Calculated properties

HSE06 run on RbAgHfTe3 (space group P21/m, #11) finished: BTE-calculated a-axis lattice thermal conductivity κL at T = 300 K at the HSE06 level = 0.46 W/(m K), lattice thermal conductivity along the b axis at 300 K from the Boltzmann transport equation with HSE06 = 1.32 W/(m K), c-axis κl at T = 300 K obtained by solving the BTE at the HSE06 level = 0.60 W/(m K), phonon mean free path at 50% cumulative lattice thermal conductivity at 300 K (BTE, HSE06) = 20.4 nm, mean phonon thermal conductivity κph at 300 K for isotopically pure material (Boltzmann transport, HSE06) = 0.88 W/(m K), τ_4ph⁻¹/τ_tot⁻¹ for heat-carrying phonons at T = 300 K (HSE06, Boltzmann equation) = 11.8 %
HSE06 run on alpha-Mg2GeO4 finished: BTE-calculated a-axis lattice thermal conductivity κL at T = 300 K at the HSE06 level = 4.50 W/(m K), lattice thermal conductivity along the b axis at 300 K from the Boltzmann transport equation with HSE06 = 7.97 W/(m K), c-axis κl at T = 300 K obtained by solving the BTE at the HSE06 level = 8.73 W/(m K), phonon mean free path at 50% cumulative lattice thermal conductivity at 300 K (BTE, HSE06) = 27.6 nm, mean phonon thermal conductivity κph at 300 K for isotopically pure material (Boltzmann transport, HSE06) = 7.24 W/(m K), τ_4ph⁻¹/τ_tot⁻¹ for heat-carrying phonons at T = 300 K (HSE06, Boltzmann equation) = 6.9 %
HSE06 run on monoclinic ScOF (space group P21/c, #14) finished: BTE-calculated a-axis lattice thermal conductivity κL at T = 300 K at the HSE06 level = 5.82 W/(m K), lattice thermal conductivity along the b axis at 300 K from the Boltzmann transport equation with HSE06 = 7.30 W/(m K), c-axis κl at T = 300 K obtained by solving the BTE at the HSE06 level = 8.63 W/(m K), phonon mean free path at 50% cumulative lattice thermal conductivity at 300 K (BTE, HSE06) = 8.8 nm, mean phonon thermal conductivity κph at 300 K for isotopically pure material (Boltzmann transport, HSE06) = 7.31 W/(m K), τ_4ph⁻¹/τ_tot⁻¹ for heat-carrying phonons at T = 300 K (HSE06, Boltzmann equation) = 7.6 %
HSE06 run on Y6TeO12 (space group R-3) finished: BTE-calculated a-axis lattice thermal conductivity κL at T = 300 K at the HSE06 level = 5.38 W/(m K), lattice thermal conductivity along the b axis at 300 K from the Boltzmann transport equation with HSE06 = 5.38 W/(m K), c-axis κl at T = 300 K obtained by solving the BTE at the HSE06 level = 6.87 W/(m K), phonon mean free path at 50% cumulative lattice thermal conductivity at 300 K (BTE, HSE06) = 46.5 nm, mean phonon thermal conductivity κph at 300 K for isotopically pure material (Boltzmann transport, HSE06) = 5.89 W/(m K), τ_4ph⁻¹/τ_tot⁻¹ for heat-carrying phonons at T = 300 K (HSE06, Boltzmann equation) = 7.2 %
HSE06 run on CaGe4O9 (space group C2) finished: BTE-calculated a-axis lattice thermal conductivity κL at T = 300 K at the HSE06 level = 4.10 W/(m K), lattice thermal conductivity along the b axis at 300 K from the Boltzmann transport equation with HSE06 = 3.13 W/(m K), c-axis κl at T = 300 K obtained by solving the BTE at the HSE06 level = 7.75 W/(m K), phonon mean free path at 50% cumulative lattice thermal conductivity at 300 K (BTE, HSE06) = 23.1 nm, mean phonon thermal conductivity κph at 300 K for isotopically pure material (Boltzmann transport, HSE06) = 4.78 W/(m K), τ_4ph⁻¹/τ_tot⁻¹ for heat-carrying phonons at T = 300 K (HSE06, Boltzmann equation) = 5.7 %
HSE06 run on BeZnGe2As4 (space group I-42m, #121) (remark: k-mesh untested) finished: BTE-calculated a-axis lattice thermal conductivity κL at T = 300 K at the HSE06 level = 32.35 W/(m K), lattice thermal conductivity along the b axis at 300 K from the Boltzmann transport equation with HSE06 = 32.35 W/(m K), c-axis κl at T = 300 K obtained by solving the BTE at the HSE06 level = 24.58 W/(m K), mean phonon thermal conductivity κph at 300 K for isotopically pure material (Boltzmann transport, HSE06) = 31.34 W/(m K), lattice thermal conductivity along the most conductive direction at 300 K from the Boltzmann transport equation with HSE06 = 32.35 W/(m K)
HSE06 run on Al2GeTe (space group I-42d, #122) finished: BTE-calculated a-axis lattice thermal conductivity κL at T = 300 K at the HSE06 level = 23.00 W/(m K), lattice thermal conductivity along the b axis at 300 K from the Boltzmann transport equation with HSE06 = 23.00 W/(m K), c-axis κl at T = 300 K obtained by solving the BTE at the HSE06 level = 21.42 W/(m K), phonon mean free path at 50% cumulative lattice thermal conductivity at 300 K (BTE, HSE06) = 362.7 nm, mean phonon thermal conductivity κph at 300 K for isotopically pure material (Boltzmann transport, HSE06) = 23.69 W/(m K), τ_4ph⁻¹/τ_tot⁻¹ for heat-carrying phonons at T = 300 K (HSE06, Boltzmann equation) = 9.2 %
HSE06 run on Zn2TeS (space group Cm, #8) finished: BTE-calculated a-axis lattice thermal conductivity κL at T = 300 K at the HSE06 level = 9.85 W/(m K), lattice thermal conductivity along the b axis at 300 K from the Boltzmann transport equation with HSE06 = 11.51 W/(m K), c-axis κl at T = 300 K obtained by solving the BTE at the HSE06 level = 9.87 W/(m K), phonon mean free path at 50% cumulative lattice thermal conductivity at 300 K (BTE, HSE06) = 163.5 nm, mean phonon thermal conductivity κph at 300 K for isotopically pure material (Boltzmann transport, HSE06) = 10.80 W/(m K), 4-phonon to total scattering rate ratio τ_4ph⁻¹/τ_tot⁻¹ for heat-carrying modes at 300 K (HSE06) = 14.6 %
HSE06 run on AgZnGaS3 (space group Cm, #8) finished: BTE-calculated a-axis lattice thermal conductivity κL at T = 300 K at the HSE06 level = 3.59 W/(m K), lattice thermal conductivity along the b axis at 300 K from the Boltzmann transport equation with HSE06 = 4.69 W/(m K), c-axis κl at T = 300 K obtained by solving the BTE at the HSE06 level = 3.66 W/(m K), phonon mean free path at 50% cumulative lattice thermal conductivity at 300 K (BTE, HSE06) = 199.5 nm, mean phonon thermal conductivity κph at 300 K for isotopically pure material (Boltzmann transport, HSE06) = 4.10 W/(m K), τ_4ph⁻¹/τ_tot⁻¹ for heat-carrying phonons at T = 300 K (HSE06, Boltzmann equation) = 21.0 %
HSE06 run on Ca2Mn3O8 (space group C2/m, #12) (remark: without scattering by spins) finished: BTE-calculated a-axis lattice thermal conductivity κL at T = 300 K at the HSE06 level = 12.81 W/(m K), lattice thermal conductivity along the b axis at 300 K from the Boltzmann transport equation with HSE06 = 17.98 W/(m K), c-axis κl at T = 300 K obtained by solving the BTE at the HSE06 level = 21.18 W/(m K), mean phonon thermal conductivity κph at 300 K for isotopically pure material (Boltzmann transport, HSE06) = 17.18 W/(m K), lattice thermal conductivity along the most conductive direction at 300 K from the Boltzmann transport equation with HSE06 = 21.20 W/(m K)
HSE06 run on ZnAl4As4S (space group R3m) finished: BTE-calculated a-axis lattice thermal conductivity κL at T = 300 K at the HSE06 level = 21.55 W/(m K), lattice thermal conductivity along the b axis at 300 K from the Boltzmann transport equation with HSE06 = 21.55 W/(m K), c-axis κl at T = 300 K obtained by solving the BTE at the HSE06 level = 18.13 W/(m K), phonon mean free path at 50% cumulative lattice thermal conductivity at 300 K (BTE, HSE06) = 163.6 nm, mean phonon thermal conductivity κph at 300 K for isotopically pure material (Boltzmann transport, HSE06) = 20.75 W/(m K), τ_4ph⁻¹/τ_tot⁻¹ for heat-carrying phonons at T = 300 K (HSE06, Boltzmann equation) = 12.0 %
HSE06 run on wurtzite MgTe finished: BTE-calculated a-axis lattice thermal conductivity κL at T = 300 K at the HSE06 level = 14.22 W/(m K), lattice thermal conductivity along the b axis at 300 K from the Boltzmann transport equation with HSE06 = 14.22 W/(m K), c-axis κl at T = 300 K obtained by solving the BTE at the HSE06 level = 17.16 W/(m K), phonon mean free path at 50% cumulative lattice thermal conductivity at 300 K (BTE, HSE06) = 116.5 nm, mean phonon thermal conductivity κph at 300 K for isotopically pure material (Boltzmann transport, HSE06) = 15.93 W/(m K), τ_4ph⁻¹/τ_tot⁻¹ for heat-carrying phonons at T = 300 K (HSE06, Boltzmann equation) = 20.6 %
HSE06 run on CuCdAlTe3 (space group Cm, #8) finished: BTE-calculated a-axis lattice thermal conductivity κL at T = 300 K at the HSE06 level = 4.76 W/(m K), lattice thermal conductivity along the b axis at 300 K from the Boltzmann transport equation with HSE06 = 5.81 W/(m K), c-axis κl at T = 300 K obtained by solving the BTE at the HSE06 level = 4.87 W/(m K), phonon mean free path at 50% cumulative lattice thermal conductivity at 300 K (BTE, HSE06) = 135.0 nm, mean phonon thermal conductivity κph at 300 K for isotopically pure material (Boltzmann transport, HSE06) = 5.22 W/(m K), τ_4ph⁻¹/τ_tot⁻¹ for heat-carrying phonons at T = 300 K (HSE06, Boltzmann equation) = 16.0 %
HSE06 run on LaCuTe2 (space group P3m1) finished: BTE-calculated a-axis lattice thermal conductivity κL at T = 300 K at the HSE06 level = 2.41 W/(m K), lattice thermal conductivity along the b axis at 300 K from the Boltzmann transport equation with HSE06 = 2.41 W/(m K), c-axis κl at T = 300 K obtained by solving the BTE at the HSE06 level = 1.99 W/(m K), phonon mean free path at 50% cumulative lattice thermal conductivity at 300 K (BTE, HSE06) = 34.8 nm, mean phonon thermal conductivity κph at 300 K for isotopically pure material (Boltzmann transport, HSE06) = 2.28 W/(m K), τ_4ph⁻¹/τ_tot⁻¹ for heat-carrying phonons at T = 300 K (HSE06, Boltzmann equation) = 10.0 %
HSE06 run on wurtzite GaN (space group P63mc) finished: BTE-calculated a-axis lattice thermal conductivity κL at T = 300 K at the HSE06 level = 236.68 W/(m K), lattice thermal conductivity along the b axis at 300 K from the Boltzmann transport equation with HSE06 = 236.68 W/(m K), c-axis κl at T = 300 K obtained by solving the BTE at the HSE06 level = 231.75 W/(m K), phonon mean free path at 50% cumulative lattice thermal conductivity at 300 K (BTE, HSE06) = 353.5 nm, mean phonon thermal conductivity κph at 300 K for isotopically pure material (Boltzmann transport, HSE06) = 319.40 W/(m K), τ_4ph⁻¹/τ_tot⁻¹ for heat-carrying phonons at T = 300 K (HSE06, Boltzmann equation) = 5.5 %; vs observed: thermal conductivity = 2 W/(cm K) (single crystal, 1e+18 carriers per cm³, in the basal plane, 298 K, n-type, laser flash), thermal conductivity = 200 W/(m K) (along c)
HSE06 run on K2NiF4-type CaNdAlO4 (space group I4mm, #107) finished: BTE-calculated a-axis lattice thermal conductivity κL at T = 300 K at the HSE06 level = 7.42 W/(m K), lattice thermal conductivity along the b axis at 300 K from the Boltzmann transport equation with HSE06 = 7.42 W/(m K), c-axis κl at T = 300 K obtained by solving the BTE at the HSE06 level = 5.47 W/(m K), phonon mean free path at 50% cumulative lattice thermal conductivity at 300 K (BTE, HSE06) = 21.5 nm, mean phonon thermal conductivity κph at 300 K for isotopically pure material (Boltzmann transport, HSE06) = 6.80 W/(m K), τ_4ph⁻¹/τ_tot⁻¹ for heat-carrying phonons at T = 300 K (HSE06, Boltzmann equation) = 10.3 %
HSE06 run on Gd3ScO6 (space group Cmc21, #36) (remark: without scattering by spins) finished: BTE-calculated a-axis lattice thermal conductivity κL at T = 300 K at the HSE06 level = 3.01 W/(m K), lattice thermal conductivity along the b axis at 300 K from the Boltzmann transport equation with HSE06 = 2.81 W/(m K), c-axis κl at T = 300 K obtained by solving the BTE at the HSE06 level = 4.19 W/(m K), mean phonon thermal conductivity κph at 300 K for isotopically pure material (Boltzmann transport, HSE06) = 3.34 W/(m K), lattice thermal conductivity along the most conductive direction at 300 K from the Boltzmann transport equation with HSE06 = 4.19 W/(m K)
HSE06 run on ZnPt3O6 (space group Cmmm, #65) finished: BTE-calculated a-axis lattice thermal conductivity κL at T = 300 K at the HSE06 level = 22.33 W/(m K), lattice thermal conductivity along the b axis at 300 K from the Boltzmann transport equation with HSE06 = 16.93 W/(m K), c-axis κl at T = 300 K obtained by solving the BTE at the HSE06 level = 30.64 W/(m K), phonon mean free path at 50% cumulative lattice thermal conductivity at 300 K (BTE, HSE06) = 116.7 nm, mean phonon thermal conductivity κph at 300 K for isotopically pure material (Boltzmann transport, HSE06) = 23.66 W/(m K), τ_4ph⁻¹/τ_tot⁻¹ for heat-carrying phonons at T = 300 K (HSE06, Boltzmann equation) = 11.6 %
HSE06 run on AgMg2AlS4 (space group I-42m, #121) finished: BTE-calculated a-axis lattice thermal conductivity κL at T = 300 K at the HSE06 level = 3.87 W/(m K), lattice thermal conductivity along the b axis at 300 K from the Boltzmann transport equation with HSE06 = 3.87 W/(m K), c-axis κl at T = 300 K obtained by solving the BTE at the HSE06 level = 4.16 W/(m K), phonon mean free path at 50% cumulative lattice thermal conductivity at 300 K (BTE, HSE06) = 59.9 nm, mean phonon thermal conductivity κph at 300 K for isotopically pure material (Boltzmann transport, HSE06) = 4.01 W/(m K), τ_4ph⁻¹/τ_tot⁻¹ for heat-carrying phonons at T = 300 K (HSE06, Boltzmann equation) = 21.2 %
HSE06 run on Sc6TeO12 (space group R-3, #148) finished: BTE-calculated a-axis lattice thermal conductivity κL at T = 300 K at the HSE06 level = 7.07 W/(m K), lattice thermal conductivity along the b axis at 300 K from the Boltzmann transport equation with HSE06 = 7.07 W/(m K), c-axis κl at T = 300 K obtained by solving the BTE at the HSE06 level = 9.61 W/(m K), phonon mean free path at 50% cumulative lattice thermal conductivity at 300 K (BTE, HSE06) = 57.3 nm, mean phonon thermal conductivity κph at 300 K for isotopically pure material (Boltzmann transport, HSE06) = 7.93 W/(m K), τ_4ph⁻¹/τ_tot⁻¹ for heat-carrying phonons at T = 300 K (HSE06, Boltzmann equation) = 13.3 %
HSE06 run on La2Sn2O7 pyrochlore finished: BTE-calculated a-axis lattice thermal conductivity κL at T = 300 K at the HSE06 level = 6.53 W/(m K), lattice thermal conductivity along the b axis at 300 K from the Boltzmann transport equation with HSE06 = 6.53 W/(m K), c-axis κl at T = 300 K obtained by solving the BTE at the HSE06 level = 6.53 W/(m K), phonon mean free path at 50% cumulative lattice thermal conductivity at 300 K (BTE, HSE06) = 114.2 nm, mean phonon thermal conductivity κph at 300 K for isotopically pure material (Boltzmann transport, HSE06) = 6.57 W/(m K), τ_4ph⁻¹/τ_tot⁻¹ for heat-carrying phonons at T = 300 K (HSE06, Boltzmann equation) = 6.0 %
HSE06 run on SrCu2O2 (space group I41/amd, #141) finished: BTE-calculated a-axis lattice thermal conductivity κL at T = 300 K at the HSE06 level = 2.20 W/(m K), lattice thermal conductivity along the b axis at 300 K from the Boltzmann transport equation with HSE06 = 2.20 W/(m K), c-axis κl at T = 300 K obtained by solving the BTE at the HSE06 level = 2.44 W/(m K), phonon mean free path at 50% cumulative lattice thermal conductivity at 300 K (BTE, HSE06) = 10.9 nm, mean phonon thermal conductivity κph at 300 K for isotopically pure material (Boltzmann transport, HSE06) = 2.29 W/(m K), τ_4ph⁻¹/τ_tot⁻¹ for heat-carrying phonons at T = 300 K (HSE06, Boltzmann equation) = 20.5 %
HSE06 run on BeSiP2 (space group I-42d) finished: BTE-calculated a-axis lattice thermal conductivity κL at T = 300 K at the HSE06 level = 136.34 W/(m K), lattice thermal conductivity along the b axis at 300 K from the Boltzmann transport equation with HSE06 = 136.34 W/(m K), c-axis κl at T = 300 K obtained by solving the BTE at the HSE06 level = 143.27 W/(m K), phonon mean free path at 50% cumulative lattice thermal conductivity at 300 K (BTE, HSE06) = 796.8 nm, mean phonon thermal conductivity κph at 300 K for isotopically pure material (Boltzmann transport, HSE06) = 141.17 W/(m K), τ_4ph⁻¹/τ_tot⁻¹ for heat-carrying phonons at T = 300 K (HSE06, Boltzmann equation) = 5.3 %
HSE06 run on MgZnS2 (space group P-4m2) finished: BTE-calculated a-axis lattice thermal conductivity κL at T = 300 K at the HSE06 level = 18.77 W/(m K), lattice thermal conductivity along the b axis at 300 K from the Boltzmann transport equation with HSE06 = 18.77 W/(m K), c-axis κl at T = 300 K obtained by solving the BTE at the HSE06 level = 14.97 W/(m K), phonon mean free path at 50% cumulative lattice thermal conductivity at 300 K (BTE, HSE06) = 91.5 nm, mean phonon thermal conductivity κph at 300 K for isotopically pure material (Boltzmann transport, HSE06) = 18.46 W/(m K), τ_4ph⁻¹/τ_tot⁻¹ for heat-carrying phonons at T = 300 K (HSE06, Boltzmann equation) = 9.2 %
HSE06 run on Sr3GeN3 (space group R-3) finished: BTE-calculated a-axis lattice thermal conductivity κL at T = 300 K at the HSE06 level = 4.89 W/(m K), lattice thermal conductivity along the b axis at 300 K from the Boltzmann transport equation with HSE06 = 4.89 W/(m K), c-axis κl at T = 300 K obtained by solving the BTE at the HSE06 level = 4.29 W/(m K), phonon mean free path at 50% cumulative lattice thermal conductivity at 300 K (BTE, HSE06) = 60.0 nm, mean phonon thermal conductivity κph at 300 K for isotopically pure material (Boltzmann transport, HSE06) = 4.71 W/(m K), τ_4ph⁻¹/τ_tot⁻¹ for heat-carrying phonons at T = 300 K (HSE06, Boltzmann equation) = 4.6 %
HSE06 run on CsCuZrS3 (space group Cmcm) finished: BTE-calculated a-axis lattice thermal conductivity κL at T = 300 K at the HSE06 level = 3.47 W/(m K), lattice thermal conductivity along the b axis at 300 K from the Boltzmann transport equation with HSE06 = 0.78 W/(m K), c-axis κl at T = 300 K obtained by solving the BTE at the HSE06 level = 2.59 W/(m K), phonon mean free path at 50% cumulative lattice thermal conductivity at 300 K (BTE, HSE06) = 8.4 nm, mean phonon thermal conductivity κph at 300 K for isotopically pure material (Boltzmann transport, HSE06) = 2.30 W/(m K), τ_4ph⁻¹/τ_tot⁻¹ for heat-carrying phonons at T = 300 K (HSE06, Boltzmann equation) = 15.4 %